Computed values

Calculations on an O atom (bonded to 1 In, 2 Ga and 1 Zn; 3.49 Å from the defect) at an O vacancy holding one H (charge +1; as H on metal; the missing O was bonded to 1 Ga and 2 Zn; nearest metals Ga at 1.6 Å, Zn at 2.0 Å, Zn at 2.1 Å, Zn at 3.4 Å and Ga at 3.6 Å) in amorphous InGaZnO4 of low density (5.24 g/cm³) with DFT (r2SCAN) (remark: such values missed their lab check; a learned potential made the glass) yield a ¹⁷O quadrupolar coupling constant C_Q of 3.73 MHz and an EFG asymmetry parameter η of 0.55.